Calculated properties

[DFT (r2SCAN)] Bi3NbO7 (space group C2221, orthorhombic): EFG tensor eigenvalue V_zz for Nb = -2.02 ×10²¹ V/m², Nb quadrupolar asymmetry parameter η_Q = 0.96, absolute value of eQV_zz/h at the niobium nucleus = 15.6 MHz, highest-frequency Nb NQR line = 2.40 MHz
[DFT (r2SCAN)] Lu2CoAl3 (space group P63/mmc, hexagonal): stiffness matrix element C11 = 195 GPa, stiffness matrix element C12 = 55.9 GPa, stiffness matrix element C13 = 43.7 GPa, stiffness matrix element C33 = 193 GPa, stiffness matrix element C44 = 74.8 GPa
[DFT (r2SCAN)] MgZrPt4Zn2 (space group P4/mmm, tetragonal): NN Mg–Pt separation = 2.72 angstrom, NN Pt–Zn separation = 2.72 angstrom, NN Zr–Pt separation = 2.76 angstrom
[DFT (r2SCAN)] MgRh3 (space group Imm2): imaginary dielectric function ε_2 (interband only) at 3 eV = 14, imaginary dielectric function ε_2 (interband only) at 5 eV = 5.1